DFT results

[r2SCAN+rVV10] a-SiO₂ (4.1 OH/nm²), band of the Si-O stretch of O bonded to C and Si (mixed with the symmetric Si-O stretch of O bonded to two Si; O-C stretch of CH3 bonded to O; 2 modes per cell) at the reacting site after the step O-H* + Si(nPr)(OMe)3 → O-Si(OMe)3* + C3H8, cell area 1.5 nm² (remark: one small patch, and a learned potential made the glass; the product may have lower forms): average interatomic distance in the bonds that stretch = 1.628 Å, interatomic force constant along the bond axis, from the Cartesian Hessian = 25.5 eV/Å², contribution of the assigned motion to the band = 40 %
[r2SCAN] Si substituting for Mo at the coincidence interface of tetragonal MoSi2(110) with Ti-terminated TiN(111), one antisite atom per 0.71 nm², matched at 4:9 surface cells, rotated by 0.1°, TiN strained by 0.9% and 0.6% (remark: this method missed its lab check; an idealized interface, with no sites tried inside the TiN; the conductor would break within itself first): change in work of separation per antisite atom from the Rice–Wang model, antisite on the TiN fracture surface, negative for embrittlement = -0.61 eV, change in the ideal work of separation per unit area, antisite on the TiN fracture surface = -0.14 J/m2
[RPBE] titanium substituting for nickel at the Σ3 (111)[11̄0] symmetric tilt grain boundary in fluorite NiSi₂, one segregated atom for every 0.88 nm² of boundary (remark: not checked against measurements; a lower, rearranged form isn't counted): Rice-Wang change in work of separation per solute atom, solute at its most stable site on either fracture surface (negative if embrittling) = 0.88 eV
[r2SCAN ΔSCF on r2SCAN+rVV10 geometries] Cl-covered Si(100)-p(2×1) with all dimers doubly occupied (one Cl per dimer Si), F atom (in F2S, which has no bond to the surface; bonded to S; one of 2 alike) of reacted SF4 (split into F2S (with no bond to the surface) and 2 × F (on Si)), adsorbed at a surface density of 0.85 × 10¹⁴ per cm² (remark: not checked against measurements; other products may be lower; less sure, as electrons probably drifted into a level that the hole pulls down): core-level F 1s binding-energy shift relative to F bonded to S in gaseous SF₄, a mean over 4 such atoms = -1.94 eV, final-state part of the F 1s XPS binding-energy shift relative to F bonded to S in isolated SF₄, mean over 4 such atoms = -1.71 eV
[RPBE//r2SCAN+rVV10] β-Si3N4(0001) with 6.0 NH2 and 6.0 NH per nm², reaction N-SiH2(NHtBu)* + NH2 → N-SiH2(NH2)* + NHtBu (ligand's substitution by a radical; following N-H* + SiH2(NHtBu)2 → N-SiH2(NHtBu)* + tBuNH2; the grafted Si is bonded to one NH of the surface), 1.50 nm² cell (remark: not checked against measurements): reaction energy after desorption of the gaseous product, relative to the separated reactants = -0.62 eV, E_rxn with the gaseous product still adsorbed, relative to the separated reactants = -0.29 eV, energy needed to release the adsorbed product into the gas phase = -0.33 eV
[DD-r2SCAN] cubic diamond (carbon), substitutional W dopant, spin magnetic moments of 1 and 0 μB in charge states -1 and -2, respectively, metastable in charge state -1: configuration-coordinate difference ΔQ between the q = -1 and q = -2 equilibrium geometries = 1.66 amu^½ Å, max. atomic displacement, -1/-2 = 0.11 Å
[PBEsol] 2×1-reconstructed (100) face of germanium with one hydrogen atom chemisorbed on every dimer atom, band of the antisymmetric deformation of CH3 bonded to N (mixed with the antisymmetric deformation of CH3 bonded to C; 2 modes per cell) at the reacting site after the step Ge-H* + Hf(NEtMe)4 → Ge-NEtMe* + HfH(NEtMe)3, cell area 1.3 nm² (remark: the product may have lower forms): intensity-weighted band centre (harmonic) = 1408 cm⁻¹
[r2SCAN+rVV10//rev-vdW-DF2] dissociation of adsorbed MoO₂Br₂ into adsorbed MoOBr₂ and O on Mo-covered, Si-terminated tetragonal MoSi₂(112) (19.4 Mo nm⁻²), surface cell area 1.24 nm² (remark: the same calculation in rev-vdW-DF2 missed its lab check on clean surfaces' barriers; the surface itself rearranges; an adsorbed state may be short-lived; it may split as it lands; the barrier may be far too high, as the path may not begin at the reactant's lowest pose): forward activation barrier from the adsorbed reactant = 1.25 eV
[RPBE] Ru (elemental ruthenium) [P6₃/mmc], ordered alloy with molybdenum at a site fraction x = 1/16 on the ruthenium sublattice, electrically neutral P6̄m2 cell of Ru₁₅Mo, tensile test along [0001], fully relaxed apart from the imposed strain (remark: not checked against measurements; earlier instabilities weren't tested; the pure host has one before its peak): ideal tensile strength (ITS, first local maximum in true stress) = 39.2 GPa, nominal tensile strain at the stress maximum = 11.2 %
[r2SCAN+rVV10] non-crystalline La₂Si₂O₇, reaction Si-O + CH3OH → Si-OCH3 + H-O of one molecule with one Si-O bond, at one 1.63 Å bond picked for a low transition state and for a low product, with the attacked Si bonded to 4 O, and the leaving O to 1 Si and 2 La at angles of 100° and 130° to the bond, with the molecule beside it, before it reacts (remark: a learned potential made the glass; other bonds change too): Si–O distance for the scissile bond (attacked to departing atom) = 1.63 Å, distance between the attacked Si and the O of the molecule = 3.37 Å, r(O_mol···H_transferred) = 0.99 Å, O(leaving)–H(transferred) distance = 1.82 Å
[LAK on r2SCAN geometries] amorphous In-Ga-Zn-O (In:Ga:Zn = 1:2:1), O atom (bonded to 2 Ga and 1 Zn; 3.93 Å from the defect) at interstitial H (charge -1; as a hydroxyl; nearest metals Zn at 2.5 Å, Zn at 2.5 Å, Ga at 2.6 Å, Ga at 2.6 Å and Ga at 2.9 Å) (remark: such values missed their lab check; a learned potential made the glass; metals trap two of the electrons, and in HSE06 such forms are almost never as stable as charge +1; includes a lasting rearrangement of the glass): NQCC C_Q for ¹⁷O = 5.33 MHz
[r2SCAN] 4H-carborundum [P6₃mc], complex formed by a Ge-for-Si substitution and a F-for-C substitution, 4H polytype, +3 charge state, C site with 4 Si neighbors at 1.88–1.90 Å and Si site with 4 C neighbors at 1.89–1.90 Å (remark: such values missed their lab check): initial-state Si 2p BE shift vs. pristine bulk (one atom, 3.8 Å from defect center) = 1.02 eV, initial-state EB(defective) − EB(pristine) for Si 2p, averaged over 2 atoms 3.9 Å from the defect center = 1.05 eV, initial-state C 1s BE shift vs. pristine bulk (one atom, 3.9 Å from defect center) = 1.22 eV, initial-state EB(defective) − EB(pristine) for C 1s, averaged over 2 atoms 4.0 Å from the defect center = 1.40 eV
[r2SCAN] amorphous indium gallium oxide with an atomic In:Ga ratio of 1:2, O atom (bonded to 1 In and 2 Ga; 3.79 Å from the defect) at an O vacancy with one H 3.4 Å away (charge +1; as H on metal; the missing O was bonded to 1 In and 3 Ga; the metals nearest to the vacant site are Ga at 1.8 Å, Ga at 2.0 Å, Ga at 2.2 Å, In at 2.7 Å and Ga at 3.3 Å) (remark: such values missed their lab check; a learned potential made the glass; the sign means little, as η is near 1): NQCC C_Q for ¹⁷O = -4.97 MHz, EFG tensor asymmetry = 0.93
[HSE06 on r2SCAN geometries] amorphous gallium zinc oxide with an atomic Ga:Zn ratio of 1:2, O atom (bonded to 1 Ga and 3 Zn; 2.72 Å from the defect) at interstitial H (charge -1; as H on metal; nearest metals Zn at 1.7 Å, Zn at 1.7 Å, Zn at 2.6 Å, Ga at 2.7 Å and Zn at 2.7 Å) (remark: such values missed their lab check; a learned potential made the glass; usually not the lowest form at this charge): NQCC C_Q for ¹⁷O = 2.08 MHz
[RPBE+D4] Cu at the coincidence interface of Ir(111) with two sheets of graphene, one solute atom in 0.83 nm², cells matched 13:16 at the surfaces, in-plane twist 13.9°, graphene strains -0.5% and -0.5% (remark: the same calculation in r2SCAN missed its lab check; an idealized interface, with no sites tried inside the graphene): Rice-Wang embrittlement energy per solute atom, signed negative for embrittlers and positive for cohesion enhancers, solute ending up on the Ir fracture surface = -0.05 eV
[r2SCAN ΔSCF on r2SCAN+rVV10 geometries] hydroxylated hexagonal La2O3(0001), with 10.0 OH per nm², F atom (bonded to La of the surface; accepting 2 H bonds from O) of reacted ClF3 (split into ClF2 (on La) and F (on La)), coverage 0.83 per nm² (remark: not checked against measurements; one of several forms of this termination; the surface is metastable, as it has a lower form; other products may be lower; a little less sure, as it converged slowly): core-level F 1s binding-energy shift relative to F bonded to Cl in gaseous ClF₃, a mean over 3 such atoms = -5.84 eV, final-state part of the F 1s XPS binding-energy shift relative to F bonded to Cl in isolated ClF₃, mean over 3 such atoms = -1.69 eV
[harmonic transition-state theory on RPBE//rev-vdW-DF2] dissociation of adsorbed NH₃ into adsorbed NH₂ and H on CH₂CHCHCH₂-precovered Mo(110) (1.8 CH₂CHCHCH₂ per nm²), surface cell area 1.12 nm² (remark: the layer has a lower arrangement that the search missed): decadic logarithm of the forward rate coefficient in s⁻¹ at 200 °C = 5.3, decadic logarithm of the forward rate coefficient in s⁻¹ at 300 °C = 6.5, decadic logarithm of the forward rate coefficient in s⁻¹ at 400 °C = 7.4, log10 of the reverse reaction rate per site in s⁻¹ at unit coverages and 300 °C = -1.4
[harmonic transition-state theory on RPBE//rev-vdW-DF2] Rh(Me-amd)(CO)₂* -> Rh(CH₃NC(CH₃)NCH₂)(CO)₂* + H* on Rh(111) with 10.2×10¹⁴ O cm⁻² preadsorbed, 1.57 nm² cell, Me-amd: N,N'-dimethylacetamidinate (remark: may be too fast, as any rise to the separated fragments isn't counted; the reactant is unbound in this method, so this means little): decadic logarithm of the forward rate coefficient in s⁻¹ at 200 °C = 13.0, decadic logarithm of the forward rate coefficient in s⁻¹ at 300 °C = 13.1, decadic logarithm of the forward rate coefficient in s⁻¹ at 400 °C = 13.1
[HSE06 on r2SCAN+rVV10 geometries] P21/c ZrO₂ with 12.5% of the cations replaced by Y, charge-balanced by O vacancies at 3.12% site concentration, film constrained in plane to the (001) net of the polar phase, biaxially strained by -2%, own lowest-energy orientation, alloy modeled by one Zr₂₈Y₄O₆₂ SQS (remark: not checked against measurements): calculated VBM–CBM gap (counting any defect levels) = 5.1 eV
[ωB97M-V//ωB97X-D3(BJ)] abstraction reaction B(CH₃)₃ + Br → B(CH₂)(CH₃)₂ + HBr in the gas phase (remark: this method missed its lab check on activation energies; the saddle lies below the separated products): enthalpy of activation at 298 K (doublet pathway, from separated reactants) = 35.7 kJ/mol
[r2SCAN on r2SCAN+rVV10 geometries] pristine AlN (101̄0) facet, surface Al atom (bonded to 3 N, and to As of the adsorbate; 0.1 Å below the adsorbate-free surface's top heavy atom) beside intact adsorbed AsH3, adsorbed at a surface density of 1.08 × 10¹⁴ per cm² (remark: at best metastable, as a reacted form is lower): initial-state Bader charge of Al (no core hole) = 2.35 e, final-state Bader charge of Al, including the core-hole charge = 2.48 e
[HSE06] S substituted for the threefold-coordinated N of a dangling bond backed by three Ga, near the interface of SiO₂ with the polar faces of Al₀.₂₅Ga₀.₇₅N, N-face Al₀.₂₅Ga₀.₇₅N(0001̄)/SiO₂, interface no. 2, 1.1 Å on the Al₀.₂₅Ga₀.₇₅N side (remark: one site in one model; a metastable level; this method missed its lab check): Et − Ev (+1/0), Al₀.₂₅Ga₀.₇₅N = 0.79 eV
[rev-vdW-DF2] the reaction CuCl* + Al* → AlCl* + Cu* on Al/Cu-terminated θ-CuAl2(101) (remark: this method missed its lab check): ETS − EIS, with the reactants adsorbed separately as the initial state = 0.40 eV
[rev-vdW-DF2] bare Al(111), band of the Ru-C stretch of CH2 bonded to C and Ru (mixed with the skeletal bend at C bonded to O and Ru; skeletal bend at Ru bonded to three Al and six C; the higher in wavenumber of 2 such; one mode per cell) at the reacting site after the step Ru(dmbd)(CO)3 → Ru(dmbd)(CO)2* + CO* (dmbd = 2,3-dimethylbutadiene), 1.1 nm² cell (remark: the product may have lower forms): average interatomic distance in the bonds that stretch = 2.210 Å
[r2SCAN] Nb (columbium) [Im3̄m], cleavage fracture on (211) planes, interlayer spacing 1.35 Å at the cleavage plane: broken-bond density = 59.9 per nm², P-wave modulus perpendicular to the plane = 205 GPa
[HSE06 on r2SCAN+rVV10 geometries] zinc blende Al₀.₇₅Sc₀.₂₅N co-doped with 2.08% Zn and 2.08% Zr on the cation sites, fully relaxed Al₃₄Sc₁₂ZrZnN₄₈ supercell, one special quasi-random structure (remark: not checked against measurements): relative energy (wurtzite phase = 0) = 110.9 meV per formula unit
[r2SCAN ΔSCF on HSE06 geometries] HfO₂ on SiO₂ (both amorphous), O atom (bonded to 4 Hf at 2.11 to 2.69 Å; 2.5 Å from the defect's centre; 2.7 Å into the amorphous HfO2 from the interface) at interstitial O (charge 0; 1.8 Å into the amorphous HfO2 from the interface) in a stack (remark: atoms' shifts narrowly missed their lab check; one small model of the interface; includes a wider rearrangement of the stack; atoms move off their sites): O 1s XPS peak shift toward higher binding energy from the average position inside the amorphous HfO₂ before the defect is introduced = -0.25 eV
[r2SCAN on HSE06 geometries] monoclinic gallium sesquioxide, complex formed by interstitial O and an In-for-Ga substitution, charge -1, spin 1/2, on the Ga site with 6 O at a mean 2.00 Å, about C1 symmetry, nucleus: Ga with 6 O at 1.92 to 2.13 Å, 2.68 Å from the atom with the most spin (remark: this charge is never the stable one): ⁶⁹Ga quadrupole coupling constant = 18.2 MHz, local spin population from Voronoi analysis = -0.003 electrons
[ωB97X-D3(BJ)] the gas-phase abstraction Zr(N(CH3)2)4 + H → Zr(CH3NCH2)(N(CH3)2)3 + H2: R_C–H (reacting bond in reactant 1) = 1.10 Å, MBO(C–H) for the reacting bond in the first reactant = 0.95, Hirshfeld charge q_Zr in reactant 1 = 0.67 e, Hirshfeld atomic charge of the carbon at the reaction centre in the first reactant = -0.07 e
[rev-vdW-DF2] NO at bare θ-TaN(0001) with Ta termination, molecular adsorption, coverage 1.12 nm⁻² (remark: the same calculation in r2SCAN+rVV10 missed its lab check; the surface is metastable, as it has a lower form; at best metastable, as a reacted form is lower in r2SCAN+rVV10): adsorption energy (negative if bound) = -4.70 eV
[r2SCAN+rVV10] Cl-covered GaN(101̄0) at a coverage of 12.2 Cl atoms/nm², starting from the clean surface, 0.99 nm² surface cell (remark: a rebuilt layer, which a real surface needn't reach): Q_Bader (mean) of added Cl bound to 2 Ga = -0.56 e, d(Cl-Ga), mean for added Cl bonded to 2 Ga = 2.296 Å
[LAK on r2SCAN geometries] amorphous In-Zn oxide (In:Zn = 2:1), O atom (bonded to 3 In and 1 Zn; 3.17 Å from the defect) at an O vacancy holding two H (charge 0; as two H on metals; the missing O was bonded to 4 In; nearest metals In at 2.1 Å, In at 2.3 Å, In at 2.4 Å, In at 2.8 Å and Zn at 3.7 Å) (remark: such values missed their lab check; a learned potential made the glass): NQCC C_Q for ¹⁷O = -1.83 MHz